Within r2SCAN+U, AgPbPuCl6 in P42nm is found to have a Pu magnetic moment of 4.73 μB.
Within DFT (r2SCAN), LiAg3Te2 in C2/m is found to have a mean atoms-in-molecules (AIM) charge on Li of 0.90 e, a mean atoms-in-molecules (AIM) charge on Ag of 0.12 e and a mean atoms-in-molecules (AIM) charge on Te of -0.63 e.
Within DFT (r2SCAN), thulium neptunium oxide (TmNpO$_4$) in R$\bar{3}$m, #166 (remark: 4f levels left out) is found to have an E_above_hull of 0.0 meV atom⁻¹, a density of 10.53 g cm⁻³ and a non-4f contribution to the total magnetic moment of 2 μB per formula unit.
GaCaB$_3$O$_7$ in Cmme, #67 was studied in DFT (r2SCAN), where its mean atoms-in-molecules (AIM) charge on Ca equals 1.68 e, its mean atoms-in-molecules (AIM) charge on Ga equals 2.02 e, its mean atoms-in-molecules (AIM) charge on B equals 2.43 e and its mean atoms-in-molecules (AIM) charge on O equals -1.57 e.
chromium titanium tantalum oxide (CrTiTaO$_6$) in P$\bar{3}$1c, #163 was studied in r2SCAN+U, where its number of electrons in occupied 2p states per O atom equals 4.9 and its oxygen 2p band centre (filled states only, valence band top at zero) equals -3.07 eV.
calcium nickel platinum germanide (Ca$_2$Ni$_3$PtGe$_4$) in P$\bar{4}$m2, #115 was studied in DFT (r2SCAN), where its Pt magnetic moment equals 0.10 μB.
C$_{11}$H$_{12}$N$_4$ in C2/c, #15 was studied in r2SCAN+rVV10, where its mean atoms-in-molecules (AIM) charge on C equals 0.39 e, its mean atoms-in-molecules (AIM) charge on H equals 0.08 e and its mean atoms-in-molecules (AIM) charge on N equals -1.32 e.
Sr2MnTiO6 in P4/mmm was studied in hybrid DFT (HSE06), where its maximum absolute site-projected moment within Mn spheres equals 2.57 μB.
Within DFT (r2SCAN), i-MAX Al$_3$Cr$_4$Zr$_2$C$_3$ is found to have a 11 component of the elastic stiffness tensor in Voigt notation of 325 GPa, a 12 component of the elastic stiffness tensor in Voigt notation of 52.9 GPa, a 13 component of the elastic stiffness tensor in Voigt notation of 68.6 GPa, a 22 component of the elastic stiffness tensor in Voigt notation of 330 GPa, a 23 component of the elastic stiffness tensor in Voigt notation of 71.7 GPa and a 33 component of the elastic stiffness tensor in Voigt notation of 307 GPa.
Within r2SCAN+rVV10, In$_2$SbAs in I$\bar{4}$2d, #122 is found to have a minimum indium–arsenic bond distance d$_{min}$ of 2.65 Å and a minimum indium–antimony bond distance d$_{min}$ of 2.81 Å.
Within r2SCAN+rVV10, cesium potassium thallium bromide (CsKTl$_2$Br$_4$) in P2/m, #10 is found to have a theoretical minimum direct energy gap of 3.36 eV and a theoretical E$_{gap}$ with SO coupling of 3.04 eV.
Within r2SCAN+rVV10, Gd$_2$CI$_2$ in P$\bar{3}$m1, #164 is found to have an electron effective mass in the ab plane of 0.42 mₑ and an electron m* (∥ c) of 4.0 mₑ.
Within r2SCAN+rVV10 shifted to the HSE06 gap, C$_2$H$_{10}$N$_2$Nd$_2$O$_{16}$S$_4$ in P$\bar{1}$, #2 is found to have a zero-frequency electronic refractive index of 1.65, an electronic part of the relative permittivity (ε$_{el}$) of 2.72, a n at 589 nm of 1.66, a double refraction at long wavelengths of 0.044, an optical anisotropy Δn (589 nm) of 0.046 and a V-number of 74.
ZnCrO$_5$As in Pnma, #62 was studied in r2SCAN+U, where its E_above_hull equals 63 meV atom⁻¹ and its density equals 4.73 g cm⁻³.
Within DFT (r2SCAN), La$_4$Pd$_3$Sn intermetallic in Pmm2, #25 is found to have a Pd–Pd nearest-neighbor distance of 2.96 Å, a minimum lanthanum–palladium bond distance d$_{min}$ of 2.99 Å and a minimum palladium–tin bond distance d$_{min}$ of 2.99 Å.
strontium rhodium fluoride (Sr$_2$RhF$_7$) in P2$_1$/c, #14 was studied in DFT (r2SCAN), where its compression modulus equals 67 GPa.